{"formula": "adsorbate-free Co (0001) facet", "case": "Ga atom (bonded to 3 C, and to 3 Co of the surface) of intact adsorbed GaMe3, areal coverage of 1.19 per square nanometer", "xc": "r2SCAN+rVV10", "remark": "at best metastable, as a reacted form is lower", "shortest bond length Ga-C [Å]": 2.00, "longest bond length Ga-C [Å]": 2.07, "shortest bond length Ga-Co (to the surface) [Å]": 2.57, "longest bond length Ga-Co (to the surface) [Å]": 2.59, "height above the adsorbate-free surface's top heavy atom [Å]": 2.2}